Calculated properties

We ran DD-r²SCAN on Si on Hf's site next to Si on Hf's site in monoclinic HfO2 in P21/c (net spin 0 μB at charge 0 and 1 μB at charge -1) (remark: one charge is never the lowest (negative U); such values missed their lab check) and found that its vertical photoionization energy (electron release from charge -1) is 3.88 eV.